Computed values

Compound; Case; Theory; Remark; Result
amorphous InGaZnO4; reaction Zn-O + H2 → Zn-H + H-O of one molecule with one Zn-O bond, at one 1.97 Å bond picked for a low transition state, with the attacked Zn bonded to 4 O, and the leaving O to 2 Zn and 2 In at angles of 84°, 113° and 166° to the bond, at the transition state; r2SCAN+rVV10; "a learned potential made the glass; reducing the cations instead may be far more favourable"; "Bader charge on the attacked Zn atom 1.27 e; partial charge (Bader) on the leaving O -1.24 e; Bader charge on the attacking H atom of the molecule -0.28 e; transferred-H Bader charge 0.30 e"
amorphous phase of Zn2SiO4; reaction Zn-O + HF → Zn-F + H-O of one molecule with one Zn-O bond, at a typical 2.05 Å Zn–O bond (attacked Zn with CN = 4 to O, leaving O bound to 1 Si + 2 Zn, angles 104° and 116° to the bond), at the saddle point; r2SCAN+rVV10; "a learned potential made the glass; other bonds change too"; "Bader charge on the attacked Zn atom 1.37 e; partial charge (Bader) on the leaving O -1.50 e; partial charge (Bader) on the molecule's F -0.79 e; transferred-H Bader charge 0.68 e"